r2SCAN meta-GGA gives Cs1 F6 Tl1 Zr1 (P312) an energy spacing of the two uppermost valence bands of 1.35 eV.